First-principles data

1. CuAl2 (I4/mcm), randomly placed Sb atoms on Al sites, 11.9 per 100 lattice sites, or 18% of the Al sites: DFT-PBEsol (remark: not fully relaxed) typical spacing from one antimony atom to the closest other antimony atom 3.26 angstrom, typical nearest-neighbor distance from Sb to Cu 2.64 angstrom, typical nearest-neighbor distance from Sb to Al 2.83 angstrom, typical spacing from one copper atom to the closest other copper atom 2.48 angstrom, typical nearest-neighbor distance from Cu to Al 2.53 angstrom, typical spacing from one aluminum atom to the closest other aluminum atom 2.75 angstrom